{"compound": "CuAu-I Ga0.5Al0.5As", "system": "Na(Ga) center, atomically ordered alloy", "method": "DFT-r2SCAN", "remark": "this charge state isn't settled", "net atomic charge of Na from Bader analysis, defect charge state 0 [e]": 0.79}
{"compound": "ordered Hf0.5Zr0.5O2", "space_group": "P21, #4", "system": "Na(i) center, atomically ordered alloy", "method": "DFT-r2SCAN", "net atomic charge of Na from Bader analysis, defect charge state +1 [e]": 0.81}
{"compound": "aluminum antimonide (AlSb)", "space_group": "F-43m, #216", "system": "Na(i) center", "method": "r2SCAN+rVV10", "net atomic charge of Na from Bader analysis, defect charge state +1 [e]": 0.79}
{"compound": "diamond cubic Si", "space_group": "Fd-3m, #227", "system": "Na(i) center", "method": "DFT-r2SCAN", "remark": "may be far off, from a poor partition", "net atomic charge of Na from Bader analysis, defect charge state +1 [e]": 0.77}
{"compound": "tetragonal PbTiO3", "space_group": "P4mm", "system": "Na on Ti's site", "method": "DFT-r2SCAN", "net atomic charge of Na from Bader analysis, defect charge state -1 [e]": 0.87, "net atomic charge of Na from Bader analysis, defect charge state -3 [e]": 0.86}
{"compound": "ZrSiO4", "space_group": "I41/amd, #141", "system": "Na(i) center", "method": "DFT-r2SCAN", "net atomic charge of Na from Bader analysis, defect charge state +1 [e]": 0.83, "net atomic charge of Na from Bader analysis, defect charge state 0 [e]": 0.82}
{"compound": "Al7BN8", "space_group": "Cm", "system": "Na on B's site, an ordered alloy", "method": "DFT-r2SCAN", "remark": "this charge state isn't settled", "net atomic charge of Na from Bader analysis, defect charge state +1 [e]": 0.82}
{"compound": "2H-WS2", "system": "Na(W) center", "method": "r2SCAN+rVV10", "net atomic charge of Na from Bader analysis, defect charge state 0 [e]": 0.81, "net atomic charge of Na from Bader analysis, defect charge state -2 [e]": 0.81}
{"compound": "w-AlN", "system": "Na(i) center", "method": "DFT-r2SCAN", "net atomic charge of Na from Bader analysis, defect charge state +1 [e]": 0.76}